Simulation summary

LDA gives ordered Cd0.5Zn0.5SnSb2 (space group Ama2, #40) (remark: doubtful: it includes the strain energy of another functional's geometry) an E − E(I-4 ordering) of 23.04 meV/atom.
PBEsol gives Co2NiAg (space group P3m1, #156) (under uniaxial strain of +1% in the [0001] direction) a computed band-gap energy of 0.00 eV.
PBE gives Mg4CdSnO6 (space group P-3m1, #164) (using the Mg4CdZnO6 cell parameters) a computed lowest direct band-gap energy E_dir of 1.390 eV.
In the lab, unstrained CdTe (phase not stated) shows a band gap of 1.5 eV (rounded value). PBE gives cinnabar-type cadmium telluride (-1.5% equibiaxial strain in (0001)) (remark: doubtful: the gap is so narrow that the bands may be crossed or inverted) a computed band-gap energy of 0.06 eV.